Relaxed structures from a DFT study of one N2 molecule in amorphous La2Si2O7

They can include metastable forms, forms that only their symmetry keeps from distorting, and reference structures, such as a clean host or a free molecule. Many lattices were held, and may come from another functional. Learned potentials proposed many of the starting structures, and made any amorphous part.

A cell of the film with one added N2 (20 La, 2 N, 70 O and 20 Si atoms), relaxed in r2SCAN+rVV10:
112
Lattice="11.7821 0.0593 0.1088 0.0528 11.2827 -0.2407 0.106 -0.2413 11.6377" pbc="T T T"
O 0.182 0.692 0.152
O 0.788 3.255 0.224
O 10.837 5.45 0.214
O 2.402 9.762 0.285
O 7.606 8.483 0.468
O 2.751 1.412 0.561
O 2.174 6.085 0.656
La 6.288 6.363 0.72
Si 9.495 4.75 0.777
La 10.411 7.968 0.844
Si 3.863 9.25 0.855
O 9.808 10.236 0.945
O 7.14 1.409 1.003
Si 6.066 2.642 1.151
O 8.555 5.93 1.324
O 4.739 10.365 1.633
O 6.476 4.051 1.758
O 3.451 8.142 1.941
O 9.822 3.781 2.048
Si 3.004 6.582 2.036
Si 3.176 1.802 2.113
O 4.851 1.94 2.114
O 4.414 5.838 2.068
O 0.193 8.813 2.128
La 0.234 11.083 2.168
La 0.657 4.438 2.253
O 9.421 1.105 2.521
O 2.724 3.292 2.508
La 7.923 10.494 2.516
O 11.633 2.303 3.011
O 2.655 0.598 3.052
Si 10.03 2.463 3.09
O 2.021 6.219 3.233
O 10.802 6.361 3.153
La 4.744 4.23 3.688
La 8.893 5.441 3.876
O 6.589 6.227 3.866
O 6.245 8.909 3.95
La 4.334 10.457 3.979
O 9.316 9.737 4.124
O 6.468 0.406 4.22
La 0.379 7.921 4.2
O 9.398 3.096 4.424
O 0.287 10.836 4.557
Si 6.681 7.59 4.734
O 2.791 8.729 4.667
O 6.623 3.12 4.756
N 0.173 3.326 5.084
O 8.316 7.577 5.137
O 4.486 1.579 5.207
Si 6.164 1.646 5.196
O 2.684 3.503 5.339
Si 9.127 9.01 5.549
O 4.578 5.252 5.745
N 11.738 2.508 5.838
O 0.62 6.28 5.948
Si 3.235 2.218 6.063
Si 0.882 -0.114 6.18
O 2.226 0.874 6.156
O 10.534 8.595 6.234
O 9.838 5.346 6.268
O 6.009 7.395 6.268
Si 2.87 8.878 6.261
La 8.487 3.195 6.641
O 1.489 9.756 6.638
O 6.68 1.443 6.71
O 8.15 9.577 6.705
O 4.104 9.842 6.694
Si 5.633 5.858 6.763
La 2.514 5.234 7.021
Si 11.259 5.685 6.994
O 7.009 5.066 7.062
O 2.865 7.588 7.206
O 9.389 1.219 7.366
O 0.108 0.349 7.554
O 3.686 2.549 7.599
O 0.282 4.37 7.559
O 4.847 5.933 8.191
La 8.518 6.678 8.18
La 7.442 -0.065 8.283
O 10.904 6.67 8.273
Si 10.52 0.861 8.443
La 3.001 0.3 8.531
La 11.428 8.95 8.513
La 4.671 8.326 8.796
O 9.307 4.436 8.858
O 10.026 10.815 8.992
O 5.166 10.903 9.051
O 7.442 2.569 9.229
O 2.17 9.639 9.3
La 5.151 3.749 9.427
O 6.958 8.102 9.418
O 10.712 1.946 9.602
O 2.322 4.866 9.654
O 1.809 1.674 9.856
Si 8.231 3.815 9.894
La 11.795 3.996 9.909
O 9.407 8.195 10.028
O 7.158 4.994 10.249
O 2.76 7.385 10.28
O 7.74 10.389 10.508
Si 1.882 8.757 10.617
Si 7.961 8.751 10.571
O 0.343 8.354 10.689
Si 2.958 5.827 10.779
O 4.529 5.508 10.911
O 4.89 8.658 11.218
O 5.429 2.444 11.319
O 9.021 3.437 11.306
Si 1.43 1.55 11.419
La 5.52 -0.066 11.491
La 9.624 0.595 11.582

A cell of the film with one added N2 (20 La, 2 N, 70 O and 20 Si atoms), relaxed in r2SCAN+rVV10:
112
Lattice="11.7821 0.0593 0.1088 0.0528 11.2827 -0.2407 0.106 -0.2413 11.6377" pbc="T T T"
La 9.448 0.684 0.098
O 0.733 3.189 0.103
O 0.131 0.619 0.185
O 10.823 5.375 0.193
O 7.164 8.295 0.175
O 2.288 9.604 0.351
O 2.19 6.062 0.494
O 2.631 1.333 0.651
Si 3.873 9.296 0.686
Si 9.502 4.677 0.817
La 6.243 6.26 0.825
La 10.335 7.964 0.86
O 7.219 1.475 0.98
Si 6.115 2.658 1.173
O 9.289 10.044 1.169
O 8.557 5.865 1.341
O 3.849 7.936 1.545
O 4.612 10.423 1.539
O 6.546 4.017 1.866
Si 3.052 6.551 1.859
La 0.712 4.495 1.952
O 4.311 5.606 2.05
Si 3.221 1.862 2.104
O 4.886 1.938 2.107
O 9.909 3.771 2.133
O 11.841 9.094 2.248
La 0.661 11.225 2.21
O 2.748 3.355 2.419
O 9.747 1.071 2.616
O 0.086 2.393 2.997
O 1.945 6.449 2.995
O 10.667 6.543 3.034
O 2.78 0.725 3.166
Si 10.267 2.481 3.2
La 8.473 10.548 3.254
La 4.776 4.166 3.73
O 6.53 6.196 3.746
O 6.237 8.889 3.818
La 8.887 5.41 3.881
La 4.511 10.547 3.913
La 0.317 7.985 4.084
O 6.582 0.523 4.209
O 9.547 3.002 4.537
O 2.729 8.95 4.483
O 0.221 11.153 4.535
N 11.648 4.648 4.585
Si 6.598 7.558 4.621
O 10.022 9.267 4.668
O 6.751 3.19 4.797
N 0.835 4.922 4.917
O 8.211 7.537 5.037
O 4.583 1.678 5.216
Si 6.258 1.725 5.234
O 2.705 3.507 5.333
O 4.579 5.212 5.763
Si 8.958 8.829 5.794
O 7.871 10.004 5.942
O 2.306 0.904 6.125
Si 3.283 2.248 6.067
Si 2.805 8.998 6.091
Si 0.883 0.043 6.152
O 5.935 7.386 6.154
O 9.778 5.439 6.412
O 0.29 6.897 6.43
O 1.397 9.832 6.534
O 4.057 9.919 6.577
O 6.747 1.497 6.747
La 8.569 3.18 6.694
Si 5.632 5.867 6.756
La 2.521 5.31 7.01
O 2.887 7.651 6.955
O 6.975 5.046 7.111
Si 11.166 5.779 7.2
O 9.494 8.337 7.221
O 0.303 4.39 7.365
O 0.181 0.639 7.498
O 9.41 1.186 7.472
O 3.713 2.578 7.608
La 7.556 11.104 7.949
O 4.823 6.008 8.167
La 3.035 0.3 8.494
Si 10.592 0.829 8.513
La 8.467 6.481 8.482
La 11.419 8.716 8.534
La 4.655 8.419 8.616
O 10.858 6.344 8.719
O 9.318 4.152 8.9
O 5.245 11.049 8.938
O 10.211 10.704 8.967
O 6.991 8.344 9.103
O 2.119 9.65 9.294
O 7.4 2.381 9.364
La 5.2 3.701 9.391
O 2.342 4.849 9.53
O 10.732 1.873 9.72
La 11.754 3.972 9.803
O 1.84 1.571 9.863
Si 8.237 3.611 9.98
O 2.77 7.38 10.144
O 9.341 8.134 10.19
O 7.226 4.88 10.252
Si 7.85 8.747 10.485
O 7.782 10.4 10.453
Si 3 5.824 10.631
Si 1.858 8.714 10.581
O 0.328 8.265 10.692
O 4.561 5.509 10.833
O 4.727 9.02 10.903
La 5.63 -0.024 11.436
Si 1.371 1.462 11.388
O 5.421 2.529 11.376
O 9.014 3.316 11.412

A cell of the film (20 La, 70 O and 20 Si atoms), relaxed in r2SCAN+rVV10:
110
Lattice="11.7821 0.0593 0.1088 0.0528 11.2827 -0.2407 0.106 -0.2413 11.6377" pbc="T T T"
O 5.498 2.797 0.015
O 0.223 0.9 0.244
La 6.346 5.686 0.338
O 2.214 9.907 0.286
O 0.803 3.473 0.364
O 2.8 1.6 0.623
Si 3.788 9.547 0.658
Si 9.544 4.837 0.756
O 2.236 6.187 0.755
O 7.231 1.217 1.265
La 10.596 8.003 1.279
O 9.989 10.278 1.324
Si 6.227 2.491 1.443
O 8.579 6.012 1.359
O 4.689 10.628 1.431
O 3.633 8.311 1.715
O 4.681 5.983 1.931
O 6.727 3.908 2.031
O 10.081 3.957 2.026
Si 3.259 6.744 1.978
Si 3.31 1.902 2.158
La 0.407 11.224 2.209
O 0.505 8.897 2.291
O 4.961 1.945 2.398
O 2.985 3.45 2.47
La 0.924 4.519 2.497
O 9.625 1.302 2.623
La 8.239 10.755 2.874
O 2.657 0.751 3.086
Si 10.245 2.687 3.126
O 11.144 6.384 3.121
O 0.049 2.418 3.159
O 2.443 6.383 3.308
O 9.341 8.461 3.635
La 4.902 4.364 3.656
La 4.388 10.516 3.8
La 9.044 5.748 3.863
O 6.751 6.324 4.259
La 0.7 7.962 4.306
O 6.413 0.422 4.393
O 9.559 3.397 4.394
O 6.113 8.967 4.402
O 0.181 10.758 4.554
O 6.643 3.09 4.799
O 3.039 8.888 4.866
O 2.352 3.449 5.184
Si 6.607 7.659 5.16
Si 9.291 8.875 5.215
O 4.404 1.694 5.269
Si 6.053 1.696 5.313
O 8.775 10.41 5.278
O 4.51 5.078 5.759
Si 2.994 2.22 5.947
O 0.508 6.149 5.92
O 8.1 7.922 5.898
Si 0.902 11.111 5.899
O 2.217 0.742 6.017
O 10.611 8.584 6.089
O 9.707 5.355 6.319
La 8.518 3.184 6.436
Si 2.93 8.902 6.475
O 5.776 7.251 6.572
O 1.436 9.705 6.63
O 6.631 1.499 6.821
Si 5.549 5.61 6.843
O 7.004 4.964 6.993
La 2.423 5.089 6.96
Si 11.191 5.493 6.974
O 2.769 7.497 7.242
O 4.054 9.763 7.265
O 9.459 1.311 7.357
O 0.143 4.077 7.391
La 7.798 10.959 7.366
O 0.153 0.513 7.454
O 3.261 2.647 7.504
O 4.717 5.522 8.228
Si 10.566 0.862 8.435
O 10.908 6.342 8.375
La 11.343 8.721 8.425
La 8.458 6.111 8.463
La 2.744 0.333 8.602
O 10.047 10.731 8.794
O 9.161 3.84 8.868
La 4.696 7.914 8.901
O 6.676 9.544 8.956
O 9.056 8.319 9.126
O 1.671 9.763 9.321
O 4.694 0.999 9.469
La 4.488 3.299 9.647
O 10.832 1.784 9.712
O 2.184 4.953 9.737
O 7.878 1.56 9.915
La 11.745 3.961 9.866
O 6.877 4.186 9.909
O 1.877 1.997 9.981
Si 8.155 3.158 9.977
Si 7.728 8.749 9.971
O 7.023 7.281 10.256
O 2.522 7.527 10.326
Si 1.606 8.889 10.663
O 4.415 5.771 10.802
Si 2.817 5.979 10.809
O 11.864 8.471 10.926
O 4.646 9.152 10.876
La 5.911 0.023 11.1
O 7.97 9.795 11.175
Si 1.467 1.783 11.542
O 8.894 3.469 11.457
La 9.677 0.422 11.572
O 10.795 5.368 11.581
